Computed values

L21 InAg2Er was studied in r2SCAN meta-GGA, where its bulk modulus equals 90 GPa.